Computed values

DFT (PBEsol) run on Si₇C [#8] finished: mean bond length between the C site and its 4 nearest neighbours = 2.031 Å
DFT (PBE) run on CSiO₄ [#4] finished: mean bond length between the C site and its 4 nearest neighbours = 1.415 Å